## ZnTe (F-43m)
r2SCAN+D4 results
ΔH_f: -0.55 eV atom⁻¹
experiment: formation enthalpy = -28.5 kcal/mol, or -0.618 eV/atom (298 K)

## BaSn₅ (P6/mmm)
AM05 results
ΔH_f: -0.35 eV atom⁻¹